DFT results

With r2SCAN, we obtain for Sc2HfZrN2O4 (space group C2) a mean bond length between the Sc site and its 5 nearest neighbours of 2.164 angstrom.

With r2SCAN+D3(BJ), we obtain for SbScSe2Te (space group Cm) a mean bond length between the Sc site and its 5 nearest neighbours of 2.755 angstrom.